DFT results

## monoclinic Cs<sub>5</sub>RbCl<sub>6</sub> in C2/m, no. 12
r2SCAN+rVV10 results
electron effective mass for density of states calculations: 0.42 m_0
conduction-band effective DOS at 300 K: 6.8e+18 cm^-3
energy offset of the second conduction band from the first: 1.09 eV
effective mass of a hole (m*<sub>h</sub>): 5.8 m_0
hole density-of-states effective mass: 24 m_0
VB effective density of states at 300 K: 3e+21 cm^-3